Task: estimate the N12 result for RbKAgAs (P21/m).
Answer: hole eff. mass (directional harmonic avg.) 2.320 m₀ and highest phonon frequency at q = 0 for the cell used in the calculation 215.3 cm⁻¹

Q: What does r²SCAN+rVV10 give for RbCs<sub>4</sub>F<sub>5</sub> (C2/m, #12) (remark: doubtful)?
A: The hole eff. mass (directional harmonic avg.) is 2.225 m₀.

Q: What does optPBE-vdW give for LiAgGeO<sub>3</sub> (P2<sub>1</sub>2<sub>1</sub>2<sub>1</sub>, #19)?
A: The hole eff. mass (directional harmonic avg.) is 2.757 m₀.

Task: estimate the DFT-LDA result for Cd<sub>3</sub>Zn<sub>2</sub>Te<sub>5</sub> (Imm2, #44).
Answer: hole eff. mass (directional harmonic avg.) 0.171 m₀